Calculated properties

Si at an interstitial site (Si_i) in InP (+2 charge state, 1 × 10²⁰ defects per cm³, excluding phonon scattering by free carriers) was studied in r²SCAN + T-matrix and Boltzmann transport (remark: this method missed its lab check on dopants that give free carriers; the defect's scattering is probably a little low), where its decrease in the lattice contribution to the thermal conductivity at 300 K equals 59 % and its defect contribution to the thermal resistivity at 300 K equals 23 m K/kW.

Within RPBE on r²SCAN+rVV10 geometries, a wurtzite Al0.75Y0.25N(0001) film sandwiched between Si-terminated NiSi2(111) electrodes under short-circuit conditions (8 cation planes thick, ordered alloy with zigzag chains of the rarer cation, fluorite-type NiSi2 strained to fit the film, abrupt single-domain model) (remark: the same calculation in r2SCAN+rVV10 missed its lab check; includes any change in the interface's bonding) is found to have an electron barrier with polarization pointing away from the electrode minus that with it pointing toward the electrode of 0.32 eV.

Within r²SCAN ΔSCF on r²SCAN+rVV10 geometries, an O atom (in a molecule with no bond to the surface; bonded to H and C; donating an H bond to O) of intact adsorbed HCOOH on low-cristobalite SiO2 (101) facet terminated by single silanols at 4.9/nm² (adsorbate coverage of 0.61 per nm²) (remark: not checked against measurements) is found to have an O 1s core-level shift (CLS) from the O with H and C as bonded neighbors in an isolated HCOOH molecule of -0.81 eV, an initial-state part of the O 1s shift (relative to O bonded to H and C in gaseous HCOOH) of 0.29 eV and a final-state (screening) part of the O 1s shift (relative to O bonded to H and C in gaseous HCOOH) of -1.10 eV.

Within DD-r²SCAN, a H–Sr defect pair (H_i–Sr_Hf) in monoclinic HfO2 (No. 14) (net magnetization 1 μB (q = +2), 0 μB (q = +1), metastable geometry for q = +1) (remark: the host also self-traps holes; such values missed their lab check) is found to have a vertical optical ionization energy, hole to the valence band, initial charge state +2 of 2.29 eV.

the attack of an F⁻ ion on GeH(GeH3)F–H (a cluster mimicking germanium) with Ge–H bond cleavage under aqueous conditions (associative pathway, 3 additional explicit waters, etchant concentration 1 mol/L) was studied in ωB97M-V/C-PCM//B3LYP-D4 (remark: this method missed its lab check; the change with temperature is unreliable; a lower path may exist; ωB97M-V's barriers for Ge and SiGe are far above those from measured etch rates), where its log₁₀(k_TST/s⁻¹) per bond (80 °C, [etchant] = 1 M) equals -12.6.

the gas-phase H-loss channel [C2F5CH2OH]⁺ → [CF3CF2CHOH]⁺ + H (parent molecule: 2,2,3,3,3-pentafluoro-1-propanol) was studied in ωB97M-V//ωB97X-D3(BJ) (remark: not checked against measurements), where its D(0 K) equals 1.29 eV.

The etch step *WF4 + *F → WF5(g) (the W is an adatom, and takes F from the terrace) on W(110) with 8.0 F per nm² on its terrace (1.13 nm² cell) was studied in r²SCAN+rVV10 (remark: not checked against measurements), where its reaction energy with the adsorbed products as the final state equals 0.63 eV.

layered hexagonal phase of GaN containing calcium at 16.7% and germanium at 16.7% of the cation sites, constrained to stay flat (σ = 0, single SQS configuration, Ga32Ca8Ge8N48) was studied in r²SCAN+rVV10, where its cell volume normalized per cation site equals 23.49 Å^3 and its c/a ratio equals 1.352.

An O atom (neighbours Ga at 1.89 Å (which has 4 O), Zn at 2.01 Å (5 O), Zn at 2.12 Å (5 O), In at 2.27 Å (6 O); 2.49 Å from the defect) at interstitial H (charge 0; as H on metal; nearest metals Zn at 1.7 Å, Zn at 2.3 Å, In at 2.7 Å, Ga at 2.7 Å and Zn at 3.0 Å) in amorphous mixed oxide of indium, gallium and zinc in the atomic proportions 1:1:2 was studied in HSE06 on r²SCAN geometries (remark: a learned potential made the glass; this form is never the stable one in HSE06), where its isotropic ¹⁷O hyperfine constant a_iso equals -28.7 MHz, its principal ¹⁷O hyperfine coupling constant of smallest magnitude equals -15.3 MHz, its intermediate-magnitude principal component of the oxygen-17 hyperfine interaction equals -15.5 MHz and its ¹⁷O HFC tensor principal value of greatest magnitude equals -55.4 MHz.

the gas-phase reaction Ru(Me-amd)2 → Ru(Me-amd) + Me-amd (Me-amd: N,N'-dimethylacetamidinato) was studied in r²SCAN-D4//PBE0-D3(BJ) (remark: not checked against measurements; a ground state's spin is unsure), where its bond dissociation energy at 298 K (as an enthalpy) equals 434.3 kJ mol⁻¹.

A Ga atom (bonded to 4 O at 1.81 to 1.93 Å) in low-density amorphous InGaZnO4 (5.53 g/cm³) (quenched sample no. 7, free of defects) was studied in LAK on r²SCAN geometries (remark: such values missed their lab check; a learned potential made the glass), where its ⁷¹Ga quadrupolar coupling constant C_Q equals 19.5 MHz.

the Mo-terminated A15 Mo3Al(001) / 7 atomic planes of N-terminated rock-salt TiN(111) / Mo-terminated A15 Mo3Al(001) junction (listed bottom to top, 3:10:3 surface-cell match, strain ≤ 3.1%, close-packed rows parallel) was studied in PBEsol (remark: the same calculation in r2SCAN missed its lab check; an idealized interface; a lower structure may exist), where its W_adh of the upper Mo3Al on TiN equals 4.52 J/m2.